{"compound": "sodium aluminum phosphide Na3AlP2", "space_group": "C2/c, no. 15", "system": "P-site Si (Si_P), 1 in 8", "method": "DFT-PBEsol", "lattice parameter along the a axis [Å]": 9.060, "b [Å]": 13.33, "c-axis length [Å]": 5.997, "average distance from the dopant site to its 2 nearest neighbors [Å]": 2.512, "lattice volume change on a per-atom basis [%]": 1.180}